Simulation summary

* YInAlN3 (space group P4mm), under an applied pressure of 6 GPa: PBEsol change in volume -3.106 %